Calculated properties

compound	space group	case	theory	remark	result
hexagonal AlHfC2	P-6m2	-	DFT (PBEsol)	-	bare c-axis plasma frequency ωp,c 7.594 eV; directionally averaged resistivity–mean free path product 9.117 10⁻¹⁶ Ω m²; ρ0λ within the basal plane 20.44 10⁻¹⁶ Ω m²; bulk resistivity × MFP, c direction 4.325 10⁻¹⁶ Ω m²; Poisson's ratio (Hill) 0.334; longitudinal sound velocity vl (polycrystalline) 5.882 km/s
trigonal HfWCN	P3m1	lattice fixed to that of NbWCN	DFT (PBEsol)	doubtful	bare c-axis plasma frequency ωp,c 1.301 eV; bulk resistivity × MFP, c direction 118.6 10⁻¹⁶ Ω m²